Crystal	Space group	Method	Remark	Result
orthorhombic PtRhBa	Imma	r2SCAN	-	elastic constant C11 186 GPa; elastic constant C12 72.9 GPa; elastic constant C13 85.8 GPa; elastic constant C22 176 GPa; elastic constant C23 89.4 GPa; elastic constant C33 161 GPa
rhombohedral Cu3Li2KAs2	R-3m	r2SCAN	-	EFG tensor eigenvalue V_zz for As 1.53 ×10²¹ V/m²; electric field gradient asymmetry η at the arsenic nucleus 0.00; abs(C_Q) for As 11.5 MHz; highest ν_NQR(As) 5.74 MHz
CuTiPSe5	P-1	r2SCAN+rVV10	-	elastic constant C45 0.8 GPa; elastic constant C46 0.9 GPa; elastic constant C56 2.7 GPa
Hf6C5N	C2/m	r2SCAN	metallic, and in good metals electrons carry most of the heat	bulk-to-shear modulus ratio 1.23; v_l 6.41 km s⁻¹; v_t 4.00 km s⁻¹; average speed of sound 4.41 km s⁻¹; Θ_D 568 K; minimum lattice thermal conductivity 1.5 W/m·K
Ba2Sr2Sb2S	I4/mmm	r2SCAN+rVV10	-	distance between the nearest strontium and sulfur atoms 2.74 angstrom; distance between the nearest barium and sulfur atoms 3.18 angstrom; distance between the nearest barium and antimony atoms 3.50 angstrom
La3Ni3Sn	P63/m	r2SCAN	-	5d orbital population per La atom (occupied states) 2.2; normalized first moment of the occupied La 5d projected density of states about E_F -1.76 eV; 4f orbital population per La atom (occupied states) 0.2; normalized first moment of the occupied La 4f projected density of states about E_F -1.35 eV; 3d orbital population per Ni atom (occupied states) 8.8; normalized first moment of the occupied Ni 3d projected density of states about E_F -1.87 eV
Ag2PdF8	C2/m	r2SCAN shifted to the HSE06 gap	-	principal refractive index at 589 nm (axis inclined 46° to c) 2.34; index of refraction at 589 nm for light polarized almost perpendicular to the ac-plane 2.41; principal refractive index at 589 nm (39° from a) 2.58
tetragonal MoLu2O6	I4_1/acd	r2SCAN + spin-orbit coupling	-	spin-splitting energy ΔE (VB) 0.00 meV; VB spin-splitting coefficient α 0.00 eV Å; CB spin splitting 0.00 meV; conduction-band spin-splitting constant α 0.00 eV Å